Computed values

When Ti_Ta substitutional defect in amorphous Ta50N32O18 (averaged over sites) is calculated with PBEsol on r2SCAN geometries (remark: not checked against measurements; a learned potential made the glass; sites were chosen for an easy hop of the host's atom), the binding energy to a neighboring Ta vacancy (positive = attractive) is 0.01 eV, the activation barrier for a jump into an adjacent vacant Ta site is 1.13 eV and the ΔQ relative to Ta self-diffusion (ΔEm − Eb, vacancy mechanism, Eb > 0 for attraction) is -0.35 eV. When Ti_Ta substitutional defect in amorphous Ta50C25N25 (averaged over sites) is calculated with r2SCAN (remark: not checked against measurements; a learned potential made the glass; sites were chosen for an easy hop of the host's atom), the binding energy to a neighboring Ta vacancy (positive = attractive) is -0.14 eV, the activation barrier for a jump into an adjacent vacant Ta site is 0.79 eV and the ΔQ relative to Ta self-diffusion (ΔEm − Eb, vacancy mechanism, Eb > 0 for attraction) is -0.42 eV.